HSE06 on r2SCAN geometries run on In-Zn-O in the amorphous phase (In:Zn at. ratio 1:1), O atom (bonded to 2 In and 2 Zn; to 2 In and 3 Zn without the defect; 2.92 Å from the defect) at an O vacancy (charge +2; the missing O was bonded to 1 In and 3 Zn; nearest metals Zn at 2.0 Å, Zn at 2.2 Å, Zn at 2.5 Å, In at 2.6 Å and Zn at 3.4 Å) (remark: such values missed their lab check; a learned potential made the glass) finished: oxygen-17 quadrupolar coupling C_Q = 3.53 MHz
transition-state theory on r2SCAN+rVV10 run on MgSiO₃ in non-crystalline form, one H2 molecule, at one supercell's bottleneck, ringed by 4 Mg, 1 Si and 5 O atoms and centred 1.81 Å from the nearest atom of the empty host, with a closest H–O contact of 1.87 Å (remark: not checked against measurements; a learned potential made the glass; bonds of the glass change; counted from a lower form of the glass; uncertain by an order of magnitude or more; a real film may be far more permeable) finished: log10(P in mol/m/s/Pa) for the given cell, dilute-gas regime, 25 °C = -31.7, log10(P in mol/m/s/Pa) for the given cell, dilute-gas regime, 200 °C = -25.0, log10(P in mol/m/s/Pa) for the given cell, dilute-gas regime, 400 °C = -21.7, log10(P in mol/m/s/Pa) for the given cell, dilute-gas regime, 900 °C = -18.2